Computed values

Q: What does rev-vdW-DF2 give for the reaction Ni(cyclo[C(CHCH3)CHCHCHCH])* → Ni* + cyclo[C(CHCH3)CHCHCHCH]* on Ni/Si-terminated NiSi(111) (remark: this method missed its lab check; the saddle has no imaginary mode on a rigid slab; the surface itself rearranges; the saddle is mainly another motion than the bond's breaking)?
A: The activation energy from the adsorbed reactant is 1.00 eV.

Q: What does r2SCAN give for SiO2 (P3121) (trigonal α-quartz lattice, 1D strain along the (11-20) plane normal, transverse lattice vectors frozen)?
A: The normal stress σ along the in-plane [1-100] direction at the highest point of the stress-strain curve (σ > 0 in tension) is 9.11 GPa, the in-plane normal stress perpendicular to [1-100] at maximum stress (tension positive) is 13.4 GPa, the shortest Si–O bond length at peak stress among bonds present in the unstrained crystal is 1.66 angstrom and the d_max(Si–O) at peak stress over pairs that are neighbors at zero strain is 1.83 angstrom.